Simulation summary

orthorhombic BGaNP (Pmn2_1), Mn_B center, sublattice concentration 1/8
functional: DFT (PBEsol)
remark: doubtful: two programs disagree under PBEsol
maximum spin magnetic moment on a single atom: 1.641 Bohr magnetons

WMo2S3Se3 (Cm), sheet, 1 layer
functional: DFT (PBE)
remark: doubtful: it includes the strain energy of another functional's geometry
ΔH_f: -0.76 eV/atom

orthorhombic Al2As3Ga2Sb (Cmm2)
functional: PET-OMat-S (machine-learned potential)
isotropic aggregate V_P: 4.881 km s⁻¹
polycrystalline transverse sound velocity: 2.860 km s⁻¹
θ_D from elastic constants: 321.8 K

monoclinic ordered W0.75Mo0.25Si2 (P2/m), neutral V_Si center (site 1 of 4), 24-atom host supercell
functional: DFT (PBEsol)
average outward breathing displacement of the defect's nearest neighbours: -0.026 Å
maximum host-atom displacement Δr_max: 0.121 Å

(110) body-centered cubic Nb surface, 9.2 Å slab
functional: DFT (PBEsol)
N(E) within ~0.2 eV of E_F: 1.265 states/eV per atom

hexagonal zirconium molybdenum nitride Zr3MoN4 (P-6m2), Hf_Zr center (site 2 of 2), sublattice concentration 1/12
functional: rSCAN
N(E) within ~0.4 eV of E_F: 0.499 states/eV per atom

(11-20) rhombohedral Al2As3Ga3P2 surface (R3m), 8.0 Å slab
functional: DFT (PBE)
surface energy: 0.66 J m-2

InGaScAlO6 (R3)
functional: DFT (PBEsol)
remark: doubtful
hole eff. mass (directional harmonic avg.): 3.008 m_e

tetragonal Fe2Co3Ni3 intermetallic (P4mm), Ru_Fe center (next to 4 Co and 8 Ni), 12.5% Ru-doped
functional: DFT (PBEsol)
N(E) within ~0.4 eV of E_F: 1.003 states/eV per atom
spin polarization near E_F: -35.35 %
cell spin magnetic moment: 45.2 Bohr magnetons
maximum spin magnetic moment on a single atom: 2.768 Bohr magnetons

orthorhombic ordered Si0.75Ge0.25O2 (Cmmm), neutral V_O center (site 2 of 3), 24-atom host supercell, chemical potentials taken from the elemental phases
functional: DFT (PBE)
E_form: 4.52 eV

(010) monoclinic AlIn4P3Sb2 surface (Cm), 6.4 Å slab
functional: SevenNet-0 (machine-learned potential)
surface energy: 0.41 J m-2

rhombohedral Ta2WCo9 intermetallic (R-3m)
functional: DFT (PBEsol)
V/N: 11.4 Å3/atom